Crystal & Symmetry & Case & Method & Remark & Result \\
\hline
Hf6PtAl2 & P-62m & at 6 GPa & DFT (PBEsol) & - & density of states within about 0.2 eV of the Fermi level 0.839 states/eV per atom \\
Al$_{5}$Zn$_{3}$ & Cmmm, no. 65 & - & PET-OMAD-S (machine-learned potential) & - & lowest optical phonon at the zone centre (negative if imaginary) 86.59 cm⁻¹ \\
AlAu$_{2}$Zn & P4/mmm, no. 123 & - & DFT (PBEsol) & - & density of states within about 0.2 eV of the Fermi level 0.228 states/eV per atom; mean Fermi velocity 12.67 10⁵ m/s; shear modulus (Hill average) 16.46 GPa; Young's modulus (Hill average) 47.52 GPa; elastic constant C11 194.0 GPa; elastic constant C12 93.06 GPa \\
Be$_{7}$CdS$_{5}$Se$_{3}$ & P3m1, no. 156 & +1.5% biaxial strain in the (0001) plane, other dimensions held & hybrid DFT (HSE06) & - & calculated smallest direct gap 3.121 eV \\
HgCdSe$_{2}$ & R3m, no. 160 & - & r2SCAN+rVV10 & - & formation energy -0.24 eV per atom \\
AlZrAu$_{2}$ & P4/mmm, no. 123 & - & hybrid DFT (HSE06) & - & formation energy -0.50 eV per atom \\
CdHfSc$_{4}$ & P4/mmm, no. 123 & - & DFT (PBEsol) & without LO-TO splitting & highest zone-center phonon 195 cm⁻¹ \\
Zr$_{4}$CN$_{3}$ & I4/mmm, no. 139 & - & hybrid DFT (HSE06) & - & calculated band gap 0.00 eV \\